Calculated properties

Mg5NiO6 (space group C2/m, monoclinic) / r²SCAN / lowest optical vibration at Γ: 236 cm⁻¹
spinel Ni2GeO4 / r²SCAN+U / lowest optical vibration at Γ: 168 cm⁻¹
NiGeO3 (space group R-3, rhombohedral) / r²SCAN / lowest optical vibration at Γ: 179 cm⁻¹
CsCr(SO4)2 (space group C2/m) / r²SCAN+U / lowest optical vibration at Γ: 54 cm⁻¹
MgGa2SiN4 (space group I-42m, tetragonal) / r²SCAN+rVV10 / lowest optical vibration at Γ: 213 cm⁻¹ / highest vibration at Γ, with the longitudinal shift: 927 cm⁻¹ / mean frequency of the polar vibrations: 520 cm⁻¹
Li4Mn3Fe3Sb2O16 (space group P1, triclinic) / r²SCAN+U / lowest optical vibration at Γ: 104 cm⁻¹
CaRh2O4 (space group Pnma, orthorhombic) / lattice dynamics at Γ (perturbation theory in PBE0, with r²SCAN's k-mesh correction) / lowest optical vibration at Γ: 100 cm⁻¹ / highest vibration at Γ, without the longitudinal shift: 710 cm⁻¹
CsTiVF6 (space group Imma, orthorhombic) / r²SCAN+U / lowest optical vibration at Γ: 25 cm⁻¹
βI-Li2CoSiO4 / r²SCAN+U / lowest optical vibration at Γ: 88 cm⁻¹
orthorhombic GdScO3 / r²SCAN / lowest optical vibration at Γ: 84 cm⁻¹
K2Sb4S7 (space group C2/c) / r²SCAN+rVV10 / lowest optical vibration at Γ: 30 cm⁻¹ / highest vibration at Γ, with the longitudinal shift: 352 cm⁻¹ / mean frequency of the polar vibrations: 74 cm⁻¹
Mo2O3 (space group R-3c, rhombohedral) / r²SCAN / lowest optical vibration at Γ: 237 cm⁻¹ / highest vibration at Γ, without the longitudinal shift: 721 cm⁻¹
ZnTi6N4 (space group P63/mmc, hexagonal) / r²SCAN / lowest optical vibration at Γ: -45 cm⁻¹ / highest vibration at Γ, without the longitudinal shift: 593 cm⁻¹
CaFe2O4-type BaGd2O4 / r²SCAN / lowest optical vibration at Γ: 49 cm⁻¹
Mg3CdS4 (space group P-43m, cubic) / r²SCAN+rVV10 / lowest optical vibration at Γ: 80 cm⁻¹ / highest vibration at Γ, with the longitudinal shift: 418 cm⁻¹ / mean frequency of the polar vibrations: 235 cm⁻¹
CsHg2Cl5 (space group P21/m, monoclinic) / r²SCAN+rVV10 / lowest optical vibration at Γ: 23 cm⁻¹ / highest vibration at Γ, with the longitudinal shift: 358 cm⁻¹